DFT results

Ba₃Be₃As₂PH₃ in R3, No. 146 was studied in vdW-DF-cx (remark: doubtful: it includes the strain energy of another functional's geometry), where its formation energy referenced to the P3m1 phases of BaBePH and BaBeAsH equals -0.186 meV per atom.